Task: estimate the transition-state theory on RPBE with PBEsol's prefactor result for a single silver atom on the (100) face of molybdenum (remark: the same calculation in r2SCAN+rVV10 missed its lab check on barriers).
Answer: adatom hop rate per path along the second-easiest diffusion direction at 25 °C 1.6e+06 s⁻¹, adatom hop rate per path along the second-easiest diffusion direction at 100 °C 2.6e+07 s⁻¹, adatom hop rate per path along the second-easiest diffusion direction at 250 °C 6.5e+08 s⁻¹ and adatom hop rate per path along the second-easiest diffusion direction at 400 °C 3.9e+09 s⁻¹

Task: estimate the r2SCAN+rVV10 on rev-vdW-DF2 geometries result for an ordered monolayer of the carboxylic acid C7H6O2 (R-COOH → RCOO* + ½ H2, R = phenyl) on clean Au(111) (remark: this kind of calculation missed its lab check; without the herringbone reconstruction).
Answer: grafting density giving the lowest per-molecule energy (of 3.43, 3.92 and 4.58) 4.58 molecules/nm²

Q: What does ωB97M-V//r2SCAN+rVV10 give for OH adsorbed on bare InAs(110) (coverage 0.64 per nm², intact) (remark: the same calculation in r2SCAN+rVV10 missed its lab check)?
A: The E_ads (negative for stable adsorption) is -2.11 eV.

Task: estimate the ωB97X-D3(BJ) result for the gas-phase protolysis Ru(CH2CHCH2)2(cod) + CH3OH → Ru(CH2CHCH2)(CH3O)(cod) + CH3CHCH2 (cod: 1,5-cyclooctadiene).
Answer: reaction entropy ΔSr (298 K, 1 bar) 27.4 J/(mol K) and ΣZPE(products) − ΣZPE(reactants) -9.0 kJ/mol

Q: What does r2SCAN+rVV10 give for the reaction Si-O + HBr → Si-Br + H-O of one molecule with one Si-O bond in MgSiO3 in non-crystalline form (at one 1.66 Å bond picked for a low transition state and for a low product, with the attacked Si bonded to 4 O, and the leaving O to 1 Si and 2 Mg at angles of 93° and 115° to the bond) (remark: this method missed its lab check on reaction energies; a learned potential made the glass; other bonds change too; the search is unsure in glasses with a metal; the molecule splits at another bond first; the attacked bond doesn't fully break; counted from a lower form of the glass)?
A: The Gibbs free energy of reaction at 25 °C with each gas at 1 bar is 1.08 eV, the Gibbs free energy of reaction at 400 °C with each gas at 1 bar is 1.65 eV and the Gibbs free energy of reaction at 900 °C with each gas at 1 bar is 2.39 eV.

Task: estimate the r2SCAN result for Ta_Ga in CuAu-I ordered InGaAs2 (chemically ordered alloy, most stable configuration at every charge state) (remark: not checked against measurements).
Answer: (+/2+) defect level above the top of the valence band 0.03 eV, pressure coefficient of ε(+2/+1) − EV -25 meV/GPa and pressure coefficient of the (+2/+1) transition level relative to the conduction band, as depth below the CBM 121 meV/GPa

Task: estimate the r2SCAN result for an O atom (bonded to 3 In and 1 Zn; 3.80 Å from the defect) at interstitial H (charge -1; as H on metal; nearest metals In at 1.8 Å, Zn at 2.6 Å, In at 3.1 Å, Zn at 3.1 Å and Zn at 3.1 Å) in amorphous In-Zn-O with In:Zn = 1:1 (remark: not checked against measurements; a learned potential made the glass; usually not the lowest form at this charge; without the cell's charged background, about 0.2 eV higher per unit of positive charge; with the core hole its sign may differ).
Answer: O 1s binding energy shift in the initial-state approximation, relative to the O mean in the pristine film 0.17 eV and initial-state chemical shift of the O 1s XPS binding energy from the same atom's defect-free value 0.02 eV

Task: estimate the r2SCAN ΔSCF result for a Ti atom (bonded to 5 N at 2.00 to 2.17 Å; 2.2 Å from the defect's centre; 4.5 Å into the electrode from the electrode's outer plane) at an N vacancy (4.4 Å into the electrode from the electrode's outer plane) in a stack of m-HfO2(010) with TiN(001) top and bottom electrodes and 7.5 additional O atoms per nm² (remark: atoms' shifts narrowly missed their lab check; one small model of the interface).
Answer: defect-induced shift in the Ti 2p binding energy of the same atom -0.19 eV